C₃Ta₄V₂ [P3m1], Hf on the Ta site (site 3 of 4), substituted fraction x = 1/16 / HSE06 / substitution energy 0.3 eV
Zr5AlSn3 [P63/mcm], Si substituting for Al, 1 in 4 / MACE-MPA-0 (machine-learned potential) / substitution energy -1.1 eV
MgSeTe₅Zn₅ [P1], Bi on the Zn site (site 1 of 5), substituted fraction x = 1/10 / HSE06 (remark: doubtful: it includes the strain energy of another functional's geometry) / substitution energy 2.6 eV
In₃Ti₂ [P4/m], Ta on the Ti site, substituted fraction x = 1/12 / HSE06 / substitution energy 0.8 eV
HfNbSn2S8 [P3m1], Sb substituting for Sn (site 2 of 2), 1 in 6 / r2SCAN+D3(BJ) / substitution energy 1.2 eV
B2 CuPd, Zr on the Pd site, substituted fraction x = 1/16 / PBEsol / substitution energy -1.7 eV
FeSc₃Si₃ [C2/m], Ta on the Sc site (10-fold site), substituted fraction x = 1/18 / MACE-MPA-0 (machine-learned potential) / substitution energy 0.7 eV
HfPt₉Zn₂ [P4/mmm], Pd on the Pt site (site 3 of 4), substituted fraction x = 1/18 / r2SCAN+rVV10 / substitution energy 0.1 eV